Computed values

Task: estimate the GGA-PBEsol result for TiSi6C7 in R3m.
Answer: a-axis length 3.104 Å and cell length c 53.84 Å

Q: What does GGA-PBEsol give for ordered Ga0.2Al0.8Sb in R3m?
A: The a-axis length is 4.357 Å and the cell length c is 53.27 Å.

Q: What does GGA-PBEsol give for In2CS in P3m1?
A: The a-axis length is 3.785 Å and the cell length c is 6.615 Å.

Task: estimate the GGA-PBE result for Au substituting for Ni in cubic perovskite KNiF3 in Pm-3m (1 in 6).
Answer: a-axis length 4.120 Å, average bond length at the dopant site (6 nearest neighbors) 2.299 Å and ΔV_atom/V_atom 4.901 %